DFT results

SnS2 on MoO3 by HSE06 with r²SCAN's spin-orbit shift => computed lower sheet's gap 3.04 eV, computed upper sheet's gap 2.46 eV
η-Hf3N2 by r²SCAN+rVV10 => bulk modulus 227 GPa
Mo7C3 (space group P63) by r²SCAN => bulk modulus 301 GPa
tetragonal PdS(101) on cubic LaAlO3(110) by r²SCAN+rVV10 => work of separation 1.03 J/m², shortest distance across 2.01 Å, interface dipole 1.14 eV
cubic TaC(100) on cubic CoSi2(111) by r²SCAN+rVV10 => work of separation 2.38 J/m², shortest distance across 1.97 Å, contact potential -1.53 eV
ZnS(001)/Tl interface by r²SCAN => interface energy 0.265 J/m²
perovskite CaSnO3(010) grown on spinel Co3O4(100) by r²SCAN+rVV10 with HSE06 band edges => valence offset (film less substrate) -1.21 eV, conduction offset (film less substrate) -0.204 eV
tetragonal PrOI(001) on rock-salt LiF(100) by r²SCAN+rVV10 => work of separation 0.215 J/m², shortest distance across 3.20 Å, interface dipole 0.211 eV
chalcopyrite AgAlTe2(103) on hexagonal WSe2(0001) by r²SCAN+rVV10 => work of separation 0.202 J/m², shortest distance across 2.88 Å, interface dipole 0.441 eV
cubic BaSe(100) on cubic CdTe(110), fit 2 by r²SCAN+rVV10 => work of separation 0.304 J/m², shortest distance across 2.82 Å, interface dipole -1.23 eV
cubic TiN(100) on rock-salt LiF(100) by r²SCAN+rVV10 (remark: this method failed a lab check: work of separation) => work of separation 0.359 J/m²
CaFe2O4-type SrY2O4(101) with a hexagonal La(0001) overlayer by r²SCAN+rVV10 with HSE06 band edges (remark: this method failed a lab check: a barrier's change between two metals on one substrate) => electron barrier 0.983 eV, hole barrier 4.32 eV
I4/mmm NbPd3(101) on P63/mmc BN(0001) by r²SCAN+rVV10 (remark: this method failed a lab check: work of separation) => work of separation 0.934 J/m²
hexagonal Zr3Al3C5(0001) on hexagonal ZnO(0001)B, fit 2 by r²SCAN+rVV10 (remark: this method failed a lab check: work of separation) => work of separation 4.42 J/m²
IrGe on InAs(001) by r²SCAN => interface energy 0.872 J/m²
cubic NaF(100) on cubic CsPbF3(100) by r²SCAN+rVV10 => work of separation 0.303 J/m², shortest distance across 2.33 Å, interface dipole 0.480 eV